Simulation summary

We ran r2SCAN on CoPt3Ni3 [Cm, #8] and found that its lattice constant a is 4.608 Å, its lattice constant b is 2.665 Å, its lattice constant c is 14.92 Å, its density is 14.96 g/cm³, its mean distance to the nearest neighbour is 2.519 Å and its mean distance from Co to its 12 nearest neighbours is 2.598 Å.

We ran PET-MAD-S 1.6 (machine-learned potential) on α-TiPt and found that its energy of formation is -1.0 eV/atom.

We ran AM05 on neutral H at an interstitial site (H_i) in MnRh5Se8 [I-4m2, #119] (28-atom cell) and found that its density of states within about 0.4 eV of the Fermi level is 0.464 states/eV per atom, its spin polarisation near the Fermi level is 7.09 %, its net spin moment of the cell is 6.022 μB and its largest spin moment on one atom is 3.634 μB.

When Ta substituting for Ga (Ta_Ga) in chalcopyrite copper gallium diselenide (1 in 10) is calculated with PBEsol, the substitution energy is 2.0 eV.

When Ga substituting for Al (next to 1 Ag, 6 Al and 5 Cu) in Ag3Cu2Al5 [Cm] (1 in 15) is calculated with r2SCAN, the lattice constant a is 9.905 Å, the lattice constant b is 2.875 Å, the lattice constant c is 10.75 Å, the mean distance from the doped site to its 12 nearest neighbours is 2.761 Å and the change in volume per atom is 0.082 %.

When Pd3NiSi4 [Pm, #6] is calculated with PBEsol, the volume is 14 Å³/atom.

When Sn substituting for Bi (4-fold site) in LaPdBi2 [C2/m] (1 in 16) is calculated with PET-OMAD-S (machine-learned potential), the substitution energy is -0.2 eV.

We ran r2SCAN on a neutral In-site vacancy (V_In) in CaIn2Bi [P4/mmm, #123] (32-atom cell, from the pure elements) (remark: doubtful) and found that its defect formation energy is 0.4 eV.